Simulation summary

α-quartz SiO2(10-10) (7.6 vicinal silanols nm⁻²), band of the Si-O stretch of OH bonded to Hf and Si (2 modes per cell) at the reacting site after the step O-H* + HfCl4 → O-HfCl3* + HCl, 1.3 nm² surface cell
functional: PBEsol
remark: not checked against measurements; the product may have lower forms; rough, from few k-points
absolute IR intensity A per cell (E ∥ surface, both directions summed): 550 km/mol